DFT results

Formula; Space group; System; Functional; Remark; Result
In1 Ni5 Se1; P4/mmm; Br-on-Se substitution (BrSe), 1/4 substitution; DFT (r2SCAN); -; DOS near E_F (about ±0.4 eV) 0.657 states/eV per atom
Al2 Co1 Cu2; I4/mmm; -; PBEsol+SOC; -; "DOS near E_F (about ±0.4 eV) 0.787 states/eV per atom; largest single-site spin moment (m_max) 1.450 Bohr magnetons; maximum on-site orbital magnetic moment (absolute value) 0.105 Bohr magnetons"
B11 TiAg; -; In-on-Ag substitution (InAg), 1/16 substitution; DFT (r2SCAN); -; DOS near E_F (about ±0.4 eV) 0.561 states/eV per atom
ordered In0.25Ga0.75; P4mm; Mg-on-In substitution (MgIn), 1/8 substitution; MS0; doubtful; DOS near E_F (about ±0.4 eV) 0.373 states/eV per atom